First-principles data

Q: What does r2SCAN+rVV10 give for a T-phase (P4mm) BaTiO3 (001) layer between two grounded Pt (001) contacts (17 cation planes thick, ending in TiO2, fcc Pt strained to fit the film, abrupt single-domain model, with Al in place of all the outermost cations at its top interface, polarized toward the top interface, at the interface that the polarization points toward) (remark: not checked against measurements)?
A: The number of contacts per unit area between film O and electrode Pt atoms is 12.7 per nm², the length of the shortest contact between oxygen in the film and platinum in the electrode is 2.11 Å, the average O(film)–Pt(electrode) contact distance is 2.11 Å, the number of contacts per unit area between film Al and electrode Pt atoms is 25.4 per nm², the length of the shortest contact between aluminum in the film and platinum in the electrode is 2.95 Å and the average Al(film)–Pt(electrode) contact distance is 2.95 Å.